DFT results

formula & space group & functional & distance to the next valence band [eV] \\
\hline
K2PtRh2O6 & C2/m & DFT-r2SCAN & 0.23 \\
Rb$_2$PbP$_4$O$_{12}$ & I-4, #82 & DFT-r2SCAN & 0.74 \\